Calculated properties

crystal	symmetry	case	theory	remark	result
ordered Si₀.₅Sn₀.₅	R3m	-0.75% [112̄0] uniaxial strain	GGA-PBE	-	cell volume per atom 27.8 Å3/atom
LaIr2	Fd-3m	-	WC	doubtful	electronic density of states near the Fermi level (within about 0.2 eV) 0.563 states/eV per atom
ZrSi2O6	C222	at 4 GPa	HSE03	-	calculated smallest valence-to-conduction band gap at the same k-point 6.720 eV
ZrCo₂Si₂	I4/mmm	-	LDA (VWN)	-	calculated band gap 0.00 eV
InSbTe₃	C2	lattice fixed to that of BiSbTe₃	LDA	-	calculated band gap 0.00 eV
marcasite iron disulfide	-	(001)-plane biaxial strain: +2%	GGA-PBEsol	-	CBM effective mass 1.48 m0
ordered AlIn₀.₅Ga₀.₅O₃	R3	-	LDA	-	calculated band gap 3.26 eV
HfSnS2Se2	P3m1	-1.5% uniaxial strain along [11-20]	r²SCAN+D3(BJ)	-	cell volume per atom 24.2 Å3/atom